Computed values

Crystal  Case  Method  Remark  H–Cl distance between the reacting atoms in the transition state [Å]  Mo–O distance between the reacting atoms in the transition state [Å]  O–H distance between the reacting atoms in the transition state [Å]  Mo–Cl distance between the reacting atoms in the transition state [Å]
amorphous SiO2 with 4.1×10¹⁴ OH/cm²  reaction O-H* + MoOCl4 → O-MoOCl3* + HCl at a full inhibitor layer of (dimethylamino)trimethylsilane (bound by SiMe3(NMe2) + H* → SiC3H9* + C2H7N; 2.8 per nm²), cell footprint 1.45 nm²  r²SCAN+rVV10  one patch of a glass that a learned potential made; the slab has a lower form  1.63  2.17  1.10  3.34
amorphous HfO2 with 6.7×10¹⁴ OH/cm²  reaction O-H* + MoCl5 → O-MoCl4* + HCl at a full inhibitor layer of acetylacetone (enol) (bound by Hacac + OH* → C5H7O2* + H2O; 3.3 per nm²), less one molecule per cell,, cell footprint 1.19 nm²  r²SCAN+rVV10  one patch of a glass that a learned potential made  1.71  1.80  1.09  3.07
amorphous Al2O3 with 7.2×10¹⁴ OH/cm²  reaction O-H* + MoCl5 → O-MoCl4* + HCl at a full inhibitor layer of CF3C2H4SH (bound by CF3C2H4SH + OH* → C3H4SF3* + H2O; 2.7 per nm²), less one molecule per cell,, cell footprint 1.11 nm²  r²SCAN+rVV10  an unconfirmed saddle; one patch of a glass that a learned potential made; the slab has a lower form  1.47  1.92  1.30  3.78